formula	case	theory	isotropic ¹³C hyperfine coupling a [MHz]	axial ¹³C hyperfine coupling b (A∥ = a + 2b) [MHz]	net spin on the atom (in its Voronoi cell) [electrons]
4H-SiC	V_C-V_Si complex, 4H polytype, charge -1, spin 1/2, on the quasi-cubic site of C and the quasi-cubic site of Si, about Cs symmetry, nucleus: C with 4 Si at 1.88 to 1.90 Å, 2.93 Å from the atom with the most spin, mean of 2 alike	DD-PBE0 on HSE06 geometries	12.9	4.33	0.038